Compound & Space group & Method & Enthalpy of formation [eV/atom] & experimental value \\
\hline
TiCl3 & Immm & r2SCAN+rVV10 & -1.93 & TiCl3 (phase not stated): formation enthalpy -172.3 kcal/mol (298 K, reduction equilibria) \\
CsMgF3 & Pm-3m & r2SCAN meta-GGA & -3.46 & - \\